First-principles data

Task: estimate the rev-vdW-DF2 result for the elementary step *CHNH → *HCN + *H on the Si/Ti-terminated (131) facet of TiSi2 (C54 structure, a < b < c) (remark: this method missed its lab check).
Answer: transition-state energy relative to the adsorbed reactant 1.05 eV

Task: estimate the rev-vdW-DF2 result for CH3CCH* → CH2CCH* + H* on the Al-terminated θ-CuAl2(001) surface (remark: this method missed its lab check).
Answer: transition-state energy relative to the adsorbed reactant 1.14 eV and Ea,app (from the gas-phase reactant) -1.07 eV

Q: What does rev-vdW-DF2 give for the reaction SiH3N(CH3)2* → SiH2N(CH3)2* + H* on Si-terminated tetragonal MoSi2(112) precovered with 12.1 O per nm² (1.24 nm² cell) (remark: this method missed its lab check on clean surfaces' barriers; the surface itself rearranges; the layer has a lower arrangement that the search missed; may include a further rebuilding of the surface)?
A: The transition-state energy relative to the adsorbed reactant is 1.42 eV.

Task: estimate the rev-vdW-DF2 result for CH3CH(CH3)OH* dissociation to CH3C(CH3)OH* + H* at the (0001) surface of cobalt (remark: this method missed its lab check).
Answer: transition-state energy relative to the adsorbed reactant 0.98 eV and Ea,app (from the gas-phase reactant) 0.27 eV

Task: estimate the r2SCAN+rVV10//rev-vdW-DF2 result for the reaction SiH2OC(CH3)(CHC(CH3)(O))* → SiHOC(CH3)(CHC(CH3)(O))* + H* on Si-terminated IrSi(011) (axes b < a < c) (remark: the same calculation in rev-vdW-DF2 missed its lab check).
Answer: transition-state energy relative to the adsorbed reactant 0.21 eV

Task: estimate the RPBE//rev-vdW-DF2 result for BHOC(CH3)(CHC(CH3)(O))* → BOC(CH3)(CHC(CH3)(O))* + H* on Mo(321).
Answer: transition-state energy relative to the adsorbed reactant 0.21 eV

Task: estimate the RPBE//rev-vdW-DF2 result for IrCl(CO)2* dissociation to Ir(CO)2* + Cl* at the (111) surface of iridium.
Answer: transition-state energy relative to the adsorbed reactant 0.24 eV

Q: What does RPBE//rev-vdW-DF2 give for CH3NH2* dissociation to CH2NH2* + H* at the (111) surface of rhodium?
A: The transition-state energy relative to the adsorbed reactant is 0.97 eV and the Ea,app (from the gas-phase reactant) is 0.38 eV.

Task: estimate the rev-vdW-DF2 result for the reaction Ru(C6H6)(tmm)* → Ru(C6H6)* + tmm* on Ru(0001) (tmm: trimethylenemethane) (remark: this method missed its lab check; the path may rise further; only an estimate, as no saddle converged).
Answer: transition-state energy relative to the adsorbed reactant 1.82 eV and Ea,app (from the gas-phase reactant) 0.08 eV

Q: What does r2SCAN+rVV10//rev-vdW-DF2 give for *AlH3 → *AlH2 + *H on Al3Ti(110) (Al-terminated) (remark: the same calculation in rev-vdW-DF2 missed its lab check)?
A: The transition-state energy relative to the adsorbed reactant is 0.32 eV and the Ea,app (from the gas-phase reactant) is -1.88 eV.

Task: estimate the optB88-vdW//rev-vdW-DF2 result for the reaction CH3OH* → CH2OH* + H* on Si-terminated Mo5Si3(110) (remark: the same calculation in rev-vdW-DF2 missed its lab check).
Answer: transition-state energy relative to the adsorbed reactant 1.04 eV and Ea,app (from the gas-phase reactant) 0.37 eV

Q: What does optB88-vdW//rev-vdW-DF2 give for the cleavage of one H atom from adsorbed CH2CC to form CHCC* and H* on the Sc/Si termination of ScSi(010) (axes chosen so that c < a < b) (remark: the same calculation in rev-vdW-DF2 missed its lab check)?
A: The transition-state energy relative to the adsorbed reactant is 1.25 eV.

Task: estimate the rev-vdW-DF2 result for decomposition of adsorbed CH2NH to adsorbed CH2 and adsorbed NH on Al/Co-terminated CoAl(110) (remark: this method missed its lab check).
Answer: transition-state energy relative to the adsorbed reactant 1.09 eV and Ea,app (from the gas-phase reactant) -0.92 eV

Task: estimate the optB88-vdW//rev-vdW-DF2 result for the surface reaction CH3C(C)CH3(ads) → CH3C(C)CH2(ads) + H(ads) on the Mo/N-terminated (001) plane of β-Mo2N (remark: the same calculation in rev-vdW-DF2 missed its lab check).
Answer: transition-state energy relative to the adsorbed reactant 0.74 eV

Q: What does r2SCAN+rVV10//rev-vdW-DF2 give for the reaction CH3CH2CH2CH* → CH3CH2CH2C* + H* on Al/Rh-terminated RhAl(110) (remark: the same calculation in rev-vdW-DF2 missed its lab check)?
A: The transition-state energy relative to the adsorbed reactant is 0.62 eV.

Q: What does optB88-vdW//rev-vdW-DF2 give for the reaction Ti(CH3CH(CH3)O)2(NH)* → Ti(CH3CH(CH3)O)(NH)* + CH3CH(CH3)O* on N/Ti-terminated TiN(100) (remark: the same calculation in rev-vdW-DF2 missed its lab check)?
A: The transition-state energy relative to the adsorbed reactant is 1.67 eV.

Task: estimate the rev-vdW-DF2 result for the reaction Rh(cyclo[CCHCHCHCH])* → Rh* + cyclo[CCHCHCHCH]* on Si-terminated MnP-type RhSi(011) (axes b < a < c) (remark: this method missed its lab check; the saddle has no imaginary mode on a rigid slab).
Answer: transition-state energy relative to the adsorbed reactant 1.65 eV

Q: What does r2SCAN+rVV10//rev-vdW-DF2 give for *SiCl3N(CH3)2 → *SiCl2N(CH3)2 + *Cl on the Co/Si-terminated CoSi(100) facet (remark: the same calculation in rev-vdW-DF2 missed its lab check; an adsorbed state has a lower form, perhaps behind a barrier; DFT didn't follow the whole path; the slab's lower magnetic state isn't used)?
A: The transition-state energy relative to the adsorbed reactant is 0.26 eV.

Q: What does RPBE//rev-vdW-DF2 give for the reaction W(CO)6* → W(CO)5* + CO* on W(110) (remark: the path may rise further; only an estimate, as no saddle converged; the reactant is unbound in this method, so this means little)?
A: The transition-state energy relative to the adsorbed reactant is 1.00 eV.

Q: What does RPBE//rev-vdW-DF2 give for the reaction CoH(PF3)3* → Co(PF3)3* + H* on Si-terminated CoSi2(111)?
A: The transition-state energy relative to the adsorbed reactant is 0.34 eV.

Task: estimate the rev-vdW-DF2 result for *SiH2CH3 → *SiHCH3 + *H on NiSi2(111) (Si-terminated) (remark: this method missed its lab check).
Answer: transition-state energy relative to the adsorbed reactant 0.76 eV

Q: What does r2SCAN+rVV10//rev-vdW-DF2 give for the dissociation step *CC(O)O → *CO2 + *C on the (111) facet of Cu (remark: the same calculation in rev-vdW-DF2 missed its lab check)?
A: The transition-state energy relative to the adsorbed reactant is 0.78 eV.

Q: What does RPBE//rev-vdW-DF2 give for *CH2N → *HCN + *H on the Al/Ni-terminated NiAl(110) facet?
A: The transition-state energy relative to the adsorbed reactant is 1.44 eV.

Q: What does r2SCAN+rVV10//rev-vdW-DF2 give for the elementary step SiCl2N(CH3)2* → SiClN(CH3)2* + Cl* on the Ru/Si-terminated (110) surface of RuSi in the CsCl structure type (remark: the same calculation in rev-vdW-DF2 missed its lab check)?
A: The transition-state energy relative to the adsorbed reactant is 0.59 eV.